Calculated properties

CsLaPo2 (R-3m, no. 166) by r2SCAN+rVV10 => volume 45.3 Å³ per atom
intermetallic MnRhSn4 (I422, no. 97) by r2SCAN => incompressibility 86 GPa
intermetallic MgIn4 (I4/m, no. 87) by r2SCAN => optical dielectric constant (real part, 633 nm) -42, imaginary part of the dielectric function at 633 nm 15
intermetallic CaLa4Al5 (P4/mmm, no. 123) by r2SCAN => EFG V_zz (Ca) 0.22 ×10²¹ V/m², electric field gradient asymmetry η at the calcium nucleus 0.00, Ca NQCC (absolute value) 0.213 MHz, Ca NQR frequency ν_NQR (highest line) 0.046 MHz
protactinium uranium titanium oxide PaUTi2O8 (P1, no. 1) by HSE06 => max abs(m) in U atomic spheres 1.66 μ_B, max abs(m) in Ti atomic spheres 0.65 μ_B
C11H8N2S (P21, no. 4) by r2SCAN+rVV10 => formation energy 0.08 eV/atom
yttrium nickel zinc boride YNi3ZnB (P6/mmm, no. 191) by r2SCAN => L* 78, redness (a*) 4, CIE 1976 b* coordinate 13, CIELAB chroma C* 14
Ta2NbIr3 (Imma) by r2SCAN => Fermi-level DOS projected onto Ta 5d orbitals (per eV per Ta atom) 0.96, Fermi-level DOS projected onto Nb 4d orbitals (per eV per Nb atom) 0.64, Fermi-level DOS projected onto Ir 5d orbitals (per eV per Ir atom) 0.35
K2LiPuCl6 (P21/c) by r2SCAN+rVV10 shifted to the HSE06 gap => static refractive index n(0) 1.64, high-frequency dielectric constant ε_∞ 2.70, RI at 589 nm 1.66, long-wavelength refractive-index anisotropy 0.009, birefringence at 589 nm 0.010, Abbe number 53
C6H15NO4 (C2, no. 5) by r2SCAN+rVV10 => E above hull 193 meV per atom, cohesive energy E_c 4.16 eV/atom, ρ 1.35 g/cm³
Sc3Co (Cmcm) by r2SCAN => minimum scandium–cobalt bond distance d_min 2.58 Å
strontium protactinium plutonium nitride Sr3PaPu2N6 (C2/m, no. 12) by r2SCAN => volume 16.8 Å³ per atom
Ni13Pd2 (P-1) by r2SCAN => Fermi-level DOS projected onto Ni 3d orbitals (per eV per Ni atom) 1.15, Fermi-level DOS projected onto Pd 4d orbitals (per eV per Pd atom) 0.55
intermetallic Hf2Zr3In3 (Immm, no. 71) by r2SCAN => In 5p PDOS per atom integrated over occupied states 2.3, mean energy of the filled indium 5p states measured from the Fermi level -2.50 eV
TlFe(SO4)2 (R-3, no. 148) by r2SCAN+U => minimum sulfur–oxygen bond distance d_min 1.46 Å, minimum iron–oxygen bond distance d_min 2.01 Å, minimum thallium–oxygen bond distance d_min 2.97 Å
tantalum gallium nitride Ta10Ga6N (P-31m, no. 162) by r2SCAN => bare conduction-electron plasma energy E_p 2.89 eV, minimum principal-axis bare plasma energy ħω_p,min 1.92 eV, position of the lowest plasmon resonance 20.27 eV, total solar absorptance of an opaque surface 45 %, T_vis of a 10 nm film 18 %, energy width ΔE of the hyperbolic window 0.00 eV